[G₀W₀@r2SCAN] rock-salt HfC [Fm-3m]: G0W0 electron lifetime at 2 eV = 16.7 fs, inelastic mean free path of electrons at 2 eV from one-shot GW = 18.0 nm, inelastic mean free path of electrons at 5 eV from one-shot GW = 4.1 nm, inelastic lifetime τ of 2 eV holes in the G0W0 approximation = 14.4 fs, G0W0 hole inelastic mean free path at 2 eV = 8.1 nm
[G₀W₀@r2SCAN] SrCu2Ga [Fm-3m]: G0W0 electron lifetime at 2 eV = 8.3 fs, inelastic mean free path of electrons at 2 eV from one-shot GW = 8.5 nm, inelastic mean free path of electrons at 5 eV from one-shot GW = 1.4 nm, inelastic lifetime τ of 2 eV holes in the G0W0 approximation = 10.1 fs, G0W0 hole inelastic mean free path at 2 eV = 2.2 nm
[G₀W₀@r2SCAN] Y4AlN3 [P63/mmc]: G0W0 electron lifetime at 2 eV = 5.1 fs, inelastic mean free path of electrons at 2 eV from one-shot GW = 1.9 nm, inelastic mean free path of electrons at 5 eV from one-shot GW = 0.7 nm
[G₀W₀@r2SCAN] AgBi3 [Imm2]: G0W0 electron lifetime at 2 eV = 8.2 fs, inelastic mean free path of electrons at 2 eV from one-shot GW = 6.7 nm, inelastic mean free path of electrons at 5 eV from one-shot GW = 1.9 nm, inelastic lifetime τ of 2 eV holes in the G0W0 approximation = 7.1 fs, G0W0 hole inelastic mean free path at 2 eV = 4.8 nm
[G₀W₀@r2SCAN] Nb2PdSe6 [C2/m]: G0W0 electron lifetime at 2 eV = 5.9 fs, inelastic mean free path of electrons at 2 eV from one-shot GW = 1.3 nm, inelastic mean free path of electrons at 5 eV from one-shot GW = 0.5 nm, inelastic lifetime τ of 2 eV holes in the G0W0 approximation = 7.5 fs, G0W0 hole inelastic mean free path at 2 eV = 1.6 nm
[G₀W₀@r2SCAN] Sr2CoAl8 [P4/mmm]: G0W0 electron lifetime at 2 eV = 8.3 fs, inelastic mean free path of electrons at 2 eV from one-shot GW = 4.5 nm, inelastic mean free path of electrons at 5 eV from one-shot GW = 1.5 nm, inelastic lifetime τ of 2 eV holes in the G0W0 approximation = 4.1 fs, G0W0 hole inelastic mean free path at 2 eV = 1.1 nm
[G₀W₀@r2SCAN] Ga3Ge [Fm-3m]: G0W0 electron lifetime at 2 eV = 11.4 fs, inelastic mean free path of electrons at 2 eV from one-shot GW = 19.1 nm, inelastic mean free path of electrons at 5 eV from one-shot GW = 3.25 nm, inelastic lifetime τ of 2 eV holes in the G0W0 approximation = 10.5 fs, G0W0 hole inelastic mean free path at 2 eV = 14.3 nm
[G₀W₀@r2SCAN] D019 Ti3Ga: G0W0 electron lifetime at 2 eV = 3.5 fs, inelastic mean free path of electrons at 2 eV from one-shot GW = 0.8 nm, inelastic mean free path of electrons at 5 eV from one-shot GW = 0.3 nm, inelastic lifetime τ of 2 eV holes in the G0W0 approximation = 2.9 fs, G0W0 hole inelastic mean free path at 2 eV = 0.6 nm
[G₀W₀@r2SCAN] Chevrel-phase Mo3Se4: G0W0 electron lifetime at 2 eV = 7.5 fs, inelastic mean free path of electrons at 2 eV from one-shot GW = 1.1 nm, inelastic mean free path of electrons at 5 eV from one-shot GW = 0.3 nm, inelastic lifetime τ of 2 eV holes in the G0W0 approximation = 2.8 fs, G0W0 hole inelastic mean free path at 2 eV = 0.48 nm
[G₀W₀@r2SCAN] Th5AsS4 [Immm]: G0W0 electron lifetime at 2 eV = 7.2 fs, inelastic mean free path of electrons at 2 eV from one-shot GW = 0.8 nm, inelastic mean free path of electrons at 5 eV from one-shot GW = 0.4 nm, inelastic lifetime τ of 2 eV holes in the G0W0 approximation = 3.4 fs, G0W0 hole inelastic mean free path at 2 eV = 1.92 nm
[G₀W₀@r2SCAN] Ni4GeSi3 [P2_1/m]: G0W0 electron lifetime at 2 eV = 8.8 fs, inelastic mean free path of electrons at 2 eV from one-shot GW = 6.1 nm, inelastic mean free path of electrons at 5 eV from one-shot GW = 1.8 nm, inelastic lifetime τ of 2 eV holes in the G0W0 approximation = 10.9 fs, G0W0 hole inelastic mean free path at 2 eV = 1.3 nm
[G₀W₀@r2SCAN] Y2Ag3 [I4/mmm]: G0W0 electron lifetime at 2 eV = 4.5 fs, inelastic mean free path of electrons at 2 eV from one-shot GW = 1.4 nm, inelastic mean free path of electrons at 5 eV from one-shot GW = 0.4 nm, inelastic lifetime τ of 2 eV holes in the G0W0 approximation = 3.9 fs, G0W0 hole inelastic mean free path at 2 eV = 2.4 nm
[G₀W₀@r2SCAN] Ca2InN [Cmcm]: G0W0 electron lifetime at 2 eV = 10.8 fs, inelastic mean free path of electrons at 2 eV from one-shot GW = 4.5 nm, inelastic mean free path of electrons at 5 eV from one-shot GW = 0.9 nm, inelastic lifetime τ of 2 eV holes in the G0W0 approximation = 2.0 fs, G0W0 hole inelastic mean free path at 2 eV = 0.58 nm
[G₀W₀@r2SCAN] Zr3TiN4 [R-3m]: G0W0 electron lifetime at 2 eV = 4.5 fs, inelastic mean free path of electrons at 2 eV from one-shot GW = 2.2 nm, inelastic mean free path of electrons at 5 eV from one-shot GW = 0.7 nm, inelastic lifetime τ of 2 eV holes in the G0W0 approximation = 5.6 fs, G0W0 hole inelastic mean free path at 2 eV = 4.9 nm
[G₀W₀@r2SCAN] TcIr3 [P6_3/mmc]: G0W0 electron lifetime at 2 eV = 3.5 fs, inelastic mean free path of electrons at 2 eV from one-shot GW = 2.6 nm, inelastic mean free path of electrons at 5 eV from one-shot GW = 1.8 nm, inelastic lifetime τ of 2 eV holes in the G0W0 approximation = 8.4 fs, G0W0 hole inelastic mean free path at 2 eV = 3.4 nm
[G₀W₀@r2SCAN] Hf5Ge3 [I4/mcm]: G0W0 electron lifetime at 2 eV = 6.0 fs, inelastic mean free path of electrons at 2 eV from one-shot GW = 2.1 nm, inelastic mean free path of electrons at 5 eV from one-shot GW = 0.5 nm, inelastic lifetime τ of 2 eV holes in the G0W0 approximation = 5.3 fs, G0W0 hole inelastic mean free path at 2 eV = 1.03 nm